First-principles data

one substitutional germanium atom on the molybdenum sublattice 0.1 Å beneath the Mo/Si-terminated (110) facet of tetragonal-phase MoSi₂ / rev-vdW-DF2 / height h of Ge above the top atoms of the bare surface: 0.07 angstrom / shift of Ge from its lattice site: 0.30 angstrom / Ge–Si nearest-neighbour distance: 2.60 angstrom / Ge–Mo nearest-neighbour distance: 3.05 angstrom / Bader net atomic charge Q(Ge): -0.08 e / largest atomic displacement in the host lattice: 0.24 angstrom